DFT results

With RPBE//rev-vdW-DF2, we obtain for the reaction AlH2(hfac)* → AlH(hfac)* + H* on Rh(111) (hfac: hexafluoroacetylacetonate) (remark: this method puts whole depositions too far uphill) a reaction energy with each species adsorbed separately of -0.73 eV. Calculations on the reaction CO2* → CO* + O* on Al/Ni-terminated NiAl(110) precovered with 4.3 CO per nm² (surface cell area 0.94 nm²) with r2SCAN+rVV10//rev-vdW-DF2 (remark: not checked against measurements) yield a reaction energy with each species adsorbed separately of -1.02 eV. With optB88-vdW//rev-vdW-DF2, we obtain for the NH2* + O* -> NH* + OH* step on the Si-terminated Mo3Si(110) slab (remark: not checked against measurements) a reaction energy with each species adsorbed separately of 0.37 eV. Calculations on the reaction Si-N + H2O → Si-OH + H-N of one molecule with one Si-N bond in a-SiBCN (8 at.% H, Si28B24N54C8H10 supercell) (single typical site: bond length 1.72 Å, Si under attack with 3 N and 1 C neighbors, departing N with 1 B and 2 Si neighbors at 108° and 117° to the bond) with rev-vdW-DF2 on r2SCAN+rVV10 geometries (remark: the same calculation in r2SCAN+rVV10 missed its lab check on reaction energies; the glass is a bond-switching model; other bonds change too; this glass's gap and easiest reactions may be those of defects; the attacked bond doesn't fully break) yield an energy of the product minus that of the free molecule plus the empty glass of 0.63 eV. Calculations on the reaction Ga-O + HF → Ga-F + H-O of one molecule with one Ga-O bond in non-crystalline InGaZnO4 (local environment of one typical 1.84 Å bond: 4 O around the attacked Ga, 2 Ga and 2 In around the departing O, with angles of 104°, 121° and 135° to the bond at the latter) with r2SCAN on r2SCAN+rVV10 geometries (remark: the same calculation in r2SCAN+rVV10 missed its lab check on reaction energies; a learned potential made the glass; other bonds change too; the search is unsure in glasses with a metal; the molecule falls apart with no barrier; the attacked bond doesn't fully break) yield an energy of the product minus that of the free molecule plus the empty glass of -0.27 eV. With r2SCAN+rVV10//rev-vdW-DF2, we obtain for Ni(PF3)4* dissociation into Ni(PF3)3* and PF3* on the Ni/Si-terminated NiSi(111) surface (remark: this method puts whole depositions too far uphill) a reaction energy with each species adsorbed separately of -1.38 eV. Calculations on the reaction O-H* + Ru(EtCp)2 → O-Ru(EtCp)* + EtCpH (Ru(EtCp)2 = bis(ethylcyclopentadienyl)ruthenium) at a full inhibitor layer of (dimethylamino)trimethylsilane (bound by SiMe3(NMe2) + H* → SiC3H9* + C2H7N; 2.5 per nm²), less one molecule per cell, on α-cristobalite SiO2(101) with 4.9 single silanols per nm² (1.63 nm² cell) with rev-vdW-DF2//r2SCAN+rVV10 (remark: not checked against measurements; the separated products may be too high) yield a reaction energy from the separated reactants to the separated products of 1.96 eV. Calculations on the reaction 2 NH2* → NH3* + NH* on Hf/N-terminated HfN(100) with r2SCAN+rVV10//rev-vdW-DF2 (remark: not checked against measurements; the program warned about an electronic state) yield a reaction energy with each species adsorbed separately of 1.15 eV. With rev-vdW-DF2, we obtain for the dissociation of adsorbed NH3 into adsorbed NH2 and H on NH-precovered Ru(0001) (5.9 NH per nm²) (surface cell area 1.02 nm²) (remark: not checked against measurements; the layer rearranges into a lower form than its reference) a reaction energy with each species adsorbed separately of -0.19 eV. Calculations on the reaction Al(N(CH3)2)2(Cp)* → Al(N(CH3)2)2* + (Cp)* on Al-terminated RuAl(100) with optB88-vdW//rev-vdW-DF2 (remark: this method puts whole depositions too far uphill) yield a reaction energy with each species adsorbed separately of 0.16 eV. With rev-vdW-DF2, we obtain for the dissociation of adsorbed Mo(NH3)(CO)2 into adsorbed Mo(NH2)(CO)2 and H on Mo/N-terminated β-Mo2N(001) (remark: this method puts whole depositions too far uphill; the surface itself rearranges) a reaction energy with each species adsorbed separately of -0.45 eV. With rev-vdW-DF2, we obtain for Al(N(CH3)2)F* and F* formation from Al(N(CH3)2)F2* on the CoAl(110) surface terminated by aluminum and cobalt (remark: this method puts whole depositions too far uphill) a reaction energy with each species adsorbed separately of 0.64 eV. With rev-vdW-DF2, we obtain for the reaction CHCHCCHCHC* → CCHCHC* + C2H2* on W(110) (remark: not checked against measurements) a reaction energy with each species adsorbed separately of -1.15 eV. Calculations on the reaction Ru(EtCp)2 → C14H17Ru* + H* (by C-H scission, on the surface's metal atoms; Ru(EtCp)2 = bis(ethylcyclopentadienyl)ruthenium) at a full inhibitor layer of methanethiol (bound by MeSH → CH3S* + ½ H2; 6.2 per nm²), less one molecule per cell, on bare TiN(100) surface (1.78 nm² supercell) with optB88-vdW//r2SCAN+rVV10 (remark: not checked against measurements) yield a reaction energy with the products still adsorbed, referenced to the separated reactants of 1.24 eV. With ωB97M-V//r2SCAN+rVV10, we obtain for the reaction [C2H3O2]* + RuCpEt(CO)2 → [C2H3O2]Ru(C5H5)Et(CO)* + CO (RuCpEt(CO)2 = dicarbonyl(cyclopentadienyl)(ethyl)ruthenium) at a full inhibitor layer of acetic acid (bound by AcOH + NH2* → C2H3O2* + NH3; 4.3 per nm²), less one molecule per cell, on amorphous Si3N4 with 4.3 NH2 and 4.3 NH per nm² (1.16 nm² cell) (remark: not checked against measurements; its edge-sharing tetrahedra may be unusually reactive; one patch of a glass that a learned potential made; the slab has a lower form) a reaction energy with the products still adsorbed, referenced to the separated reactants of 0.65 eV and a reaction energy from the separated reactants to the separated products of 0.90 eV. Calculations on *Ta(NH)Cl3 → *Ta(HCl)NCl2 on ε-TaN(10-11) (N-terminated) with RPBE//rev-vdW-DF2 (remark: this method puts whole depositions too far uphill) yield a reaction energy with each species adsorbed separately of 1.65 eV.